At the r2SCAN+rVV10 level, a film of YTaO$_{4}$(001) [P2/c] on HfZrO$_{4}$(10$\bar{2}$) [P2$_{1}$] [ferroelectric hafnia (210)] shows a separation work of 1.77 J/m2, a shortest nearest-neighbor distance across the interface of 2.10 angstrom and an interfacial dipole of 0.0270 eV.

According to r2SCAN, the RuO$_{2}$/BAs(001) metal-semiconductor junction has an interfacial energy of -3.24 J/m2.

According to r2SCAN+rVV10, P-3m1 Co2AlSi2(11-20) on I-42d ZnGeP2(110) (remark: this method failed a lab check: work of separation) has a separation work of 1.93 J/m2.

At the r2SCAN+rVV10 with HSE06 band edges level, P42/mnm MoO2(101) on P-3m1 CaMg2As2(0001) (remark: this method failed a lab check: a barrier's change between two metals on one substrate) shows a φ$_{Bn}$ of 1.21 eV and a φ$_{Bp}$ of 0.634 eV.

At the r2SCAN+rVV10 level, Fm-3m LaH2(111) on Pnnm RuSb2(101) shows a shortest nearest-neighbor distance across the interface of 2.94 angstrom and an interfacial dipole of -2.12 eV.

According to a dielectric-dependent hybrid + SOC, the β-(Al$_{x}$Ga$_{1-x}$)$_{2}$O$_{3}$ (x = 0.375)/β-AlIn$_{x}$Ga$_{1-x}$O$_{3}$ (x = 0.25) heterojunction, strained to β-Ga$_{2}$O$_{3}$ (001) (remark: this method failed a lab check: barrier for holes) has a valence band offset ΔE$_{v}$ (positive if lower in β-AlIn$_{0.25}$Ga$_{0.75}$O$_{3}$) of 0.0961 eV.

According to r2SCAN+rVV10, a film of NbP(101) [I4$_{1}$md] on YCuO$_{2}$(10$\bar{1}$0) [P6$_{3}$/mmc] has a shortest nearest-neighbor distance across the interface of 1.74 angstrom and an interfacial dipole of 0.896 eV.

According to r2SCAN with HSE06 band edges, the interface between Sn$_{3}$Mo and a-ZrO$_{2}$ (remark: a learned potential made the glass; doubtful) has a φ$_{Bp}$ of 3.61 eV.

At the r2SCAN+rVV10 level, a film of Au(110) [Fm$\bar{3}$m] on Ba$_{2}$ZnN$_{2}$(110) [I4/mmm], coincidence cell 2 (remark: this method failed a lab check: work of separation) shows a separation work of 1.55 J/m2.

At the r2SCAN+rVV10 with HSE06 band edges level, the SrHCl(001) [P4/nmm]/TiO$_{2}$(100) [P4$_{2}$/mnm] heterojunction shows a valence band offset ΔE$_{v}$ (positive if lower in TiO$_{2}$) of 1.54 eV and a conduction band offset ΔE$_{c}$ (positive if lower in TiO$_{2}$) of 3.20 eV.

According to r2SCAN+rVV10 with HSE06 band edges, Pt(001) on a β-gallia-type Ga$_{2}$O$_{3}$(010) substrate has a φ$_{Bn}$ of 1.65 eV. In experiments on Pt on Ga2O3 (β), the Schottky barrier for electrons is 1.01 eV (3e+17 carriers per cm³, n-type, ideality factor 1.07, I-V).

At the r2SCAN+rVV10 level, Fd-3m Bi2Ru2O7(111) on P63/mmc BN(0001) shows a shortest nearest-neighbor distance across the interface of 2.93 angstrom and an interfacial dipole of 0.397 eV.